When the reaction Cl2* → 2 Cl* on Si-terminated NiSi2(111) is calculated with harmonic transition-state theory on optB88-vdW//rev-vdW-DF2 (remark: the same calculation in rev-vdW-DF2 missed its lab check on barriers; no saddle, as the path falls straight to the products; a reactant or product has no intact minimum), the log10 of the backward rate constant in s⁻¹ (300 °C, per site at unit coverages) is -22.1.

We ran harmonic transition-state theory on optB88-vdW//rev-vdW-DF2 on SiH3Cl* → SiH2Cl* + H* on Br-precovered, Si-terminated TaSi2(10-12) (7.9 Br/nm²) (cell cross-section 1.53 nm^2) (remark: the same calculation in rev-vdW-DF2 missed its lab check on clean surfaces' barriers; the surface itself rearranges; the layer rearranges into a higher form than its reference, and a lower one may exist; an adsorbed state may be short-lived; the layer has a lower arrangement that the search missed; may include a further rebuilding of the surface) and found that its log10 of the backward rate constant in s⁻¹ (300 °C, per site at unit coverages) is 3.8.

We ran harmonic transition-state theory on RPBE//rev-vdW-DF2 on the reaction Ir(C2H4)2(Cp)* → Ir(cyclo[CCHCHCHCH])(C2H4)2* + H* on Ir(111) (remark: an adsorbate's ring lies on the surface, and has nearly left its metal; the barrier may be too low, as DFT didn't follow the whole path; no saddle, as the path falls straight to the products) and found that its log10 of the backward rate constant in s⁻¹ (300 °C, per site at unit coverages) is -3.4.

We ran harmonic transition-state theory on rev-vdW-DF2 on the C54-TiSi2(111) surface step SiH2Cl2(a) → SiH2Cl(a) + Cl(a) (Si-terminated, 10.3 CH3/nm² preadsorbed) (cell cross-section 1.36 nm^2) (remark: this method missed its lab check on clean surfaces' barriers; the surface itself rearranges; the layer rearranges into a higher form than its reference, and a lower one may exist; an adsorbed state may be short-lived; the layer has a lower arrangement that the search missed; the layer rearranges into a lower form than its reference; may include a further rebuilding of the surface; the barrier may be too low, as DFT didn't follow the whole path; may be too fast, as any rise to the separated fragments isn't counted) and found that its log10 of the backward rate constant in s⁻¹ (300 °C, per site at unit coverages) is 3.0.

When O2(ad) → 2 O(ad) on the dmbd-precovered Ru(10-15) surface, 1.2 dmbd per nm² (1.69 nm² cell, dmbd: 2,3-dimethylbutadiene) is calculated with harmonic transition-state theory on rev-vdW-DF2 (remark: this method missed its lab check on clean surfaces' barriers), the log10 of the backward rate constant in s⁻¹ (300 °C, per site at unit coverages) is -18.8.

When the reaction Al(C2H5)3Cl* + RuCl3* → Al(C2H5)2Cl* + Ru(C2H5)Cl3* on the Al/Ru-terminated RuAl(110) surface is calculated with harmonic transition-state theory on optB88-vdW//rev-vdW-DF2 (remark: the same calculation in rev-vdW-DF2 missed its lab check on barriers; the barrier may be far too high, as the path may not begin at the reactant's lowest pose; no saddle, as the path falls straight to the products), the log10 of the backward rate constant in s⁻¹ (300 °C, per site at unit coverages) is -2.6.

We ran harmonic transition-state theory on rev-vdW-DF2 on the reaction hfac* → CF3CCHC(CF3)O* + O* on Al/Cu-terminated θ-CuAl2(101) (hfac: hexafluoroacetylacetonate) (remark: this method missed its lab check on barriers; further bonds break past the saddle) and found that its log10 of the backward rate constant in s⁻¹ (300 °C, per site at unit coverages) is -3.3.

We ran harmonic transition-state theory on r2SCAN+rVV10//rev-vdW-DF2 on the reaction MoCp2* → Mo(cyclo[CCHCHCHCH])(Cp)* + H* on Si-terminated hexagonal MoSi2(10-11) (remark: the same calculation in rev-vdW-DF2 missed its lab check on barriers; a lower path, on which other bonds change too, may exist; a much lower path may exist) and found that its log10 of the backward rate constant in s⁻¹ (300 °C, per site at unit coverages) is -4.2.

We ran harmonic transition-state theory on rev-vdW-DF2 on the reaction MoCp2Cl2* + Si* → MoCp2Cl* + SiCl* on Mo(110) (remark: this method missed its lab check on barriers; an adsorbate's ring lies on the surface, and has nearly left its metal; the barrier may be too low, as DFT didn't follow the whole path; the barrier may be far too high, as the path may not begin at the reactant's lowest pose) and found that its log10 of the backward rate constant in s⁻¹ (300 °C, per site at unit coverages) is -20.5.

We ran harmonic transition-state theory on RPBE//rev-vdW-DF2 on the splitting of surface-bound SiH2Cl2 into surface-bound SiH2Cl and Cl on the Co/Si-terminated (100) face of CoSi already carrying 3.4 CH2CHCH2 adsorbates per square nanometer (cell cross-section 1.17 nm^2) (remark: the layer rearranges into a higher form than its reference, and a lower one may exist; the saddle has no imaginary mode on a rigid slab) and found that its log10 of the backward rate constant in s⁻¹ (300 °C, per site at unit coverages) is 5.6.

When the reaction Hf(CH3O)(MeCp)2N* → Hf(MeCp)2N* + CH3O* on Hf/N-terminated HfN(100) is calculated with harmonic transition-state theory on r2SCAN+rVV10//rev-vdW-DF2 (remark: the same calculation in rev-vdW-DF2 missed its lab check on barriers; an adsorbate's ring lies on the surface, and has nearly left its metal), the log10 of the backward rate constant in s⁻¹ (300 °C, per site at unit coverages) is -0.6.

We ran harmonic transition-state theory on r2SCAN+rVV10//rev-vdW-DF2 on the reaction Ni(CH3CH(CH2)NC(CH3)NCH(CH3)CH3)(iPr-amd)* → Ni(iPr-amd)* + CH3CH(CH2)NC(CH3)NCH(CH3)CH3* on Ni/Si-terminated NiSi(010) (axes b < a < c) (iPr-amd: N,N'-diisopropylacetamidinate) (remark: the same calculation in rev-vdW-DF2 missed its lab check on barriers; no saddle, as the path falls straight to the products) and found that its log10 of the backward rate constant in s⁻¹ (300 °C, per site at unit coverages) is -5.1.

When SiHCl3* → SiCl3* + H* on C-precovered, Si-terminated Mo3Si(110) (8.9 C/nm²) (cell cross-section 1.35 nm^2) is calculated with harmonic transition-state theory on optB88-vdW//rev-vdW-DF2 (remark: the same calculation in rev-vdW-DF2 missed its lab check on clean surfaces' barriers; the surface itself rearranges; an adsorbed state may be short-lived; may include a further rebuilding of the surface), the log10 of the backward rate constant in s⁻¹ (300 °C, per site at unit coverages) is -2.0.

We ran harmonic transition-state theory on r2SCAN+rVV10//rev-vdW-DF2 on the reaction Si3H8* → SiH3SiHSiH3* + H* on Si-terminated IrSi(011) (axes b < a < c) precovered with 4.4 PF3 per nm² (1.57 nm² cell) (remark: the same calculation in rev-vdW-DF2 missed its lab check on clean surfaces' barriers; an adsorbate has partly split) and found that its log10 of the backward rate constant in s⁻¹ (300 °C, per site at unit coverages) is -5.5.

When SiH2Cl2* dissociating into SiH2Cl* and Cl* on Ru/Si-terminated RuSi (CsCl type) (110) precovered with 16.5 Ru per square nanometre (cell cross-section 0.97 nm^2) is calculated with harmonic transition-state theory on RPBE//rev-vdW-DF2 (remark: the surface itself rearranges; the program warned about an electronic state; an adsorbed state may be short-lived; a lower path, on which other bonds change too, may exist; the path may rise further; only an estimate, as no saddle converged), the log10 of the backward rate constant in s⁻¹ (300 °C, per site at unit coverages) is -5.5.

We ran harmonic transition-state theory on RPBE//rev-vdW-DF2 on SiI3N(C(CH3)(NCH3))(CH3)* → Me-amd* + SiI3* on the Co/Si-terminated CoSi2(110) surface (Me-amd: N,N'-dimethylacetamidinate) (remark: the saddle is mainly another motion than the bond's breaking; further bonds break past the saddle) and found that its log10 of the backward rate constant in s⁻¹ (300 °C, per site at unit coverages) is -9.9 and its log10 of the reaction probability per collision from the gas (300 °C) is -20.0.